O at an interstitial site of the Σ5 (310)[001] symmetrical tilt boundary in CsCl-structured IrAl, best interstitial site found, one segregated atom per 0.85 nm² of boundary plane
functional: r2SCAN
remark: not checked against measurements
interstitial segregation energy with respect to bulk IrAl (negative if segregation is exothermic): -3.22 eV